| Compound | Symmetry | System | Functional | Result |
|---|---|---|---|---|
| ZrPdIn5 | P4/mmm, No. 123 | neutral interstitial indium, cell size N_atoms = 28 | LDA | density of states within about 0.4 eV of the Fermi energy 0.511 states/eV per atom |
| Fe3Pt4PdNi4 | Pm | neutral Pt-on-Fe antisite (next to 5 Ni and 7 Pt), 24-atom cell | HSE | density of states within about 0.4 eV of the Fermi energy 0.331 states/eV per atom; spin polarisation of the electronic states near the Fermi level -32.20 %; net spin magnetic moment per cell 29.21 Bohr magnetons; maximum spin magnetic moment on a single atom 3.676 Bohr magnetons |